compound & system & functional & remark & transition-state energy relative to the gas-phase reactant [eV] \\
\hline
the reaction Rh(CH2CHCH2)3* → Rh(CH2CHCH2)2* + CH2CHCH2* on Rh(211) precovered with 7.9 NH per nm² & 1.78 nm² cell & r²SCAN+rVV10//rev-vdW-DF2 & the same calculation in rev-vdW-DF2 missed its lab check on clean surfaces' barriers; the slab's lower magnetic state isn't used & -2.11 \\
reaction Ru(hfac)2(CO)2* → Ru(hfac)(CO)2* + hfac* on Ru(0001) precovered with 5.0 H per nm² & 1.59 nm² cell, hfac: hexafluoroacetylacetonate & r²SCAN+rVV10//rev-vdW-DF2 & the same calculation in rev-vdW-DF2 missed its lab check on clean surfaces' barriers; the search may have missed a lower arrangement of the layer; any barrier to entering the layer is left out; DFT didn't follow the whole path & -3.30 \\
elementary step CH$_{3}$OH* → CH$_{2}$OH* + H* on EtCp-covered Mo(110) (2.3 EtCp nm⁻²) & 1.75 nm² cell & r²SCAN+rVV10//rev-vdW-DF2 & the same calculation in rev-vdW-DF2 missed its lab check on clean surfaces' barriers; any barrier to entering the layer is left out & 0.24 \\